Computed values

With transition-state theory on HSE06-D3(BJ)//r²SCAN+rVV10, we obtain for tetrakis(ethylmethylamido)hafnium adsorbed on m-HfO2(-111) with surface chlorine in both bridging (6.9 nm⁻²) and terminal (2.3 nm⁻²) positions (1.31 nm² supercell, gas pressure 10 Pa) (remark: not checked against measurements; includes the strain of a crowded layer) a log10 of the equilibrium fractional coverage by the intact molecule at 250 °C, ignoring reactions of -6.4.
With transition-state theory on r²SCAN+rVV10, we obtain for trimethylindium adsorbed on a full inhibitor layer of butanethiol (bound by BuSH → C4H9S* + ½ H2; 5.6 per nm²) on clean TiN(100) (1.78 nm² supercell, gas pressure 10 Pa) (remark: not checked against measurements; its electronic state is in doubt; the reference layer relaxed to a lower form; with estimated vibrations) a log10 of the equilibrium fractional coverage by the intact molecule at 250 °C, ignoring reactions of -9.1.
Calculations on bis(cyclopentadienyl)nickel adsorbed on a full inhibitor layer of (dimethylamino)trimethylsilane (bound by SiMe3(NMe2) + H* → SiC3H9* + C2H7N; 2.8 per nm²), less one molecule per cell, on a-SiO2 with a surface OH coverage of 4.1 per nm² (1.45 nm² supercell, gas pressure 10 Pa) with transition-state theory on r²SCAN+rVV10 (remark: not checked against measurements; one patch of a glass that a learned potential made; the slab has a lower form; with estimated vibrations) yield a log10 of the equilibrium fractional coverage by the intact molecule at 250 °C, ignoring reactions of -6.5.
With transition-state theory on r²SCAN+rVV10, we obtain for MoCl5 adsorbed on a full inhibitor layer of butanethiol (bound by BuSH → C4H9S* + ½ H2; 5.3 per nm²), less one molecule per cell, on (110)-oriented W with a (2×1) superstructure of O in threefold hollows (one O per two surface W atoms) (1.70 nm² supercell, gas pressure 10 Pa) (remark: not checked against measurements; each molecule is taken to wait as the bound ion; the adsorbed precursor is ionized, so this holds only at about one per cell; the reference layer relaxed to a lower form; with estimated vibrations) a log10 of the equilibrium fractional coverage by the intact molecule at 400 °C, ignoring reactions of -0.2.